Computed values

Sm<sub>3</sub>AsO<sub>7</sub> [C2/m], temperature: 300 by Boltzmann equation in PET-OMat, on a structure that the potential relaxed and DFT didn't -> κ<sub>C</sub>/(κ<sub>P</sub> + κ<sub>C</sub>) at 300 K (phonon BTE, ML potential) 21.21 %, relative weight of the four-phonon channel in the scattering of phonons that carry heat, from MLIP-based Boltzmann transport at 300 K 5.9 %, mean free path above which phonons carry half of the heat at 300 K (Boltzmann transport, machine-learned potential) 50.6 nm, lattice thermal conductivity along the a axis at 300 K from the Boltzmann transport equation with a machine learning interatomic potential 2.65 W/m-K, BTE-calculated LTC along the b axis at 300 K using a machine-learning force field (MLFF) 1.67 W/m-K, c-axis lattice thermal conductivity at 300 K from the Boltzmann transport equation with a machine-learned potential 2.35 W/m-K
NaMgCl<sub>3</sub> [Pnma], temperature: 300 by Boltzmann equation in PET-MAD, on a structure that the potential relaxed and DFT didn't -> κ<sub>C</sub>/(κ<sub>P</sub> + κ<sub>C</sub>) at 300 K (phonon BTE, ML potential) 32.00 %, relative weight of the four-phonon channel in the scattering of phonons that carry heat, from MLIP-based Boltzmann transport at 300 K 17.0 %, mean free path above which phonons carry half of the heat at 300 K (Boltzmann transport, machine-learned potential) 7.6 nm, lattice thermal conductivity along the a axis at 300 K from the Boltzmann transport equation with a machine learning interatomic potential 1.23 W/m-K, BTE-calculated LTC along the b axis at 300 K using a machine-learning force field (MLFF) 1.40 W/m-K, c-axis lattice thermal conductivity at 300 K from the Boltzmann transport equation with a machine-learned potential 1.29 W/m-K
Ag<sub>2</sub>InGaTe<sub>4</sub> [I-4], temperature: 300 by Boltzmann equation in PET-MAD, on a structure that the potential relaxed and DFT didn't -> κ<sub>C</sub>/(κ<sub>P</sub> + κ<sub>C</sub>) at 300 K (phonon BTE, ML potential) 3.86 %, relative weight of the four-phonon channel in the scattering of phonons that carry heat, from MLIP-based Boltzmann transport at 300 K 23.2 %, mean free path above which phonons carry half of the heat at 300 K (Boltzmann transport, machine-learned potential) 129.5 nm, lattice thermal conductivity along the a axis at 300 K from the Boltzmann transport equation with a machine learning interatomic potential 1.99 W/m-K, BTE-calculated LTC along the b axis at 300 K using a machine-learning force field (MLFF) 1.99 W/m-K, c-axis lattice thermal conductivity at 300 K from the Boltzmann transport equation with a machine-learned potential 1.94 W/m-K
BaSr<sub>2</sub>Ta<sub>2</sub>Si<sub>2</sub>N<sub>8</sub> [Pca2<sub>1</sub>], temperature: 300 by Boltzmann equation in PET-MAD, on a structure that the potential relaxed and DFT didn't -> κ<sub>C</sub>/(κ<sub>P</sub> + κ<sub>C</sub>) at 300 K (phonon BTE, ML potential) 42.48 %, relative weight of the four-phonon channel in the scattering of phonons that carry heat, from MLIP-based Boltzmann transport at 300 K 11.5 %, mean free path above which phonons carry half of the heat at 300 K (Boltzmann transport, machine-learned potential) 13.2 nm, lattice thermal conductivity along the a axis at 300 K from the Boltzmann transport equation with a machine learning interatomic potential 1.00 W/m-K, BTE-calculated LTC along the b axis at 300 K using a machine-learning force field (MLFF) 1.02 W/m-K, c-axis lattice thermal conductivity at 300 K from the Boltzmann transport equation with a machine-learned potential 1.32 W/m-K
sodium cuprate(III) [Cmcm], temperature: 300 by Boltzmann equation in PET-MAD, on a structure that the potential relaxed and DFT didn't -> κ<sub>C</sub>/(κ<sub>P</sub> + κ<sub>C</sub>) at 300 K (phonon BTE, ML potential) 4.00 %, relative weight of the four-phonon channel in the scattering of phonons that carry heat, from MLIP-based Boltzmann transport at 300 K 16.0 %, mean free path above which phonons carry half of the heat at 300 K (Boltzmann transport, machine-learned potential) 9.8 nm, lattice thermal conductivity along the a axis at 300 K from the Boltzmann transport equation with a machine learning interatomic potential 3.87 W/m-K, BTE-calculated LTC along the b axis at 300 K using a machine-learning force field (MLFF) 4.25 W/m-K, c-axis lattice thermal conductivity at 300 K from the Boltzmann transport equation with a machine-learned potential 18.33 W/m-K
UVB<sub>2</sub>O<sub>6</sub> [R-3], temperature: 300, grain: 50 by Boltzmann equation in PET-OMat, on a structure that the potential relaxed and DFT didn't -> κ<sub>C</sub>/(κ<sub>P</sub> + κ<sub>C</sub>) at 300 K (phonon BTE, ML potential) 2.99 %, relative weight of the four-phonon channel in the scattering of phonons that carry heat, from MLIP-based Boltzmann transport at 300 K 6.8 %, mean free path above which phonons carry half of the heat at 300 K (Boltzmann transport, machine-learned potential) 79.8 nm, lattice thermal conductivity along the a axis at 300 K from the Boltzmann transport equation with a machine learning interatomic potential 8.91 W/m-K, BTE-calculated LTC along the b axis at 300 K using a machine-learning force field (MLFF) 8.91 W/m-K, c-axis lattice thermal conductivity at 300 K from the Boltzmann transport equation with a machine-learned potential 8.59 W/m-K
BaCaCdSb<sub>2</sub> [Cmc2<sub>1</sub>], temperature: 300 by Boltzmann equation in PET-MAD, on a structure that the potential relaxed and DFT didn't -> κ<sub>C</sub>/(κ<sub>P</sub> + κ<sub>C</sub>) at 300 K (phonon BTE, ML potential) 26.69 %, relative weight of the four-phonon channel in the scattering of phonons that carry heat, from MLIP-based Boltzmann transport at 300 K 4.8 %, mean free path above which phonons carry half of the heat at 300 K (Boltzmann transport, machine-learned potential) 4.2 nm, lattice thermal conductivity along the a axis at 300 K from the Boltzmann transport equation with a machine learning interatomic potential 0.73 W/m-K, BTE-calculated LTC along the b axis at 300 K using a machine-learning force field (MLFF) 0.34 W/m-K, c-axis lattice thermal conductivity at 300 K from the Boltzmann transport equation with a machine-learned potential 0.48 W/m-K
Cu2MoO4 [P2/c], temperature: 300 by Boltzmann equation in PET-MAD, on a structure that the potential relaxed and DFT didn't -> κ<sub>C</sub>/(κ<sub>P</sub> + κ<sub>C</sub>) at 300 K (phonon BTE, ML potential) 10.52 %, relative weight of the four-phonon channel in the scattering of phonons that carry heat, from MLIP-based Boltzmann transport at 300 K 16.1 %, mean free path above which phonons carry half of the heat at 300 K (Boltzmann transport, machine-learned potential) 8.6 nm, lattice thermal conductivity along the a axis at 300 K from the Boltzmann transport equation with a machine learning interatomic potential 5.70 W/m-K, BTE-calculated LTC along the b axis at 300 K using a machine-learning force field (MLFF) 0.72 W/m-K, c-axis lattice thermal conductivity at 300 K from the Boltzmann transport equation with a machine-learned potential 1.84 W/m-K